Calculated properties

Crystal & System & Method & Remark & Result \\
\hline
iron cluster containing 5 atoms, supported on tantalum(110) & minimum-energy piled-up or vertical arrangement & r2SCAN+rVV10 & - & minimum Fe-Fe interatomic distance in the cluster 2.25 Å; d_min(Ta_surf) 2.49 Å; Σq_Bader over the cluster atoms -1.20 e; net spin magnetisation of the cluster by Hirshfeld partitioning 14.4 μ_B; adhesion energy relative to the free cluster frozen in its supported geometry (positive = bound) 12.94 eV \\
Fe_2 cluster on Ru(0001) with a 1/4 ML (2×2) O overlayer in hcp hollow sites & lowest-energy isomer located, incl. any surface reaction & r2SCAN+rVV10 & it reacts with the surface, and a lower structure may well be missing; the slab's magnetism may be an artefact & minimum Fe-Fe interatomic distance in the cluster 2.62 Å; d_min(O_surf) 1.77 Å; Σq_Bader over the cluster atoms 1.70 e; net spin magnetisation of the cluster by Hirshfeld partitioning 0.0 μ_B; adhesion energy relative to the free cluster frozen in its supported geometry (positive = bound) 7.32 eV \\
Fe_3 adsorbed on the (2×1) O/Mo(110) surface with 0.50 ML O in triply coordinated sites & lowest-energy isomer located, incl. any surface reaction & r2SCAN+rVV10 & it reacts with the surface, and a lower structure may well be missing; its magnetic state differs between methods & minimum Fe-Fe interatomic distance in the cluster 2.40 Å; d_min(O_surf) 1.82 Å; Σq_Bader over the cluster atoms 2.06 e; net spin magnetisation of the cluster by Hirshfeld partitioning 8.8 μ_B; adhesion energy relative to the free cluster frozen in its supported geometry (positive = bound) 8.16 eV \\